First-principles data

[revPBE] intermetallic Rh₂AgCu₃ in Pm (remark: doubtful: it includes the strain energy of another functional's geometry): E_form = 0.13 eV per atom
[MACE-MPA-0 (machine-learned potential)] InGaAl2O6 in R3: lowest zone-center optical phonon frequency (negative if imaginary) = 149.5 1/cm
[SevenNet-0 (machine-learned potential)] CrNiAs in P-62m: E_form = -0.27 eV per atom
[PET-OMat-S (machine-learned potential)] spinel Y₂CdSe₄: V/N = 29.4 Å^3/atom
[HSE06@PBE] Zn3Se2Te in Imm2: calculated band gap Eg = 1.81 eV
[r2SCAN meta-GGA] ordered W₀.₃₇₅Mo₀.₆₂₅ in C2, +1.2% equibiaxial strain in (001): V/N = 16.0 Å^3/atom
[PW91] intermetallic Ta₄OsFe₂Ir in R3̄m: net magnetic moment μ = 0.44 μB per atom
[PBE+D3(BJ)] ordered GaSe₀.₂₅S₀.₇₅ in P3m1: V/N = 22.2 Å^3/atom